## Cs2Cu2GeO6Ti (space group Cm, no. 8)
r2SCAN+rVV10 results
computed band gap: 2.38 eV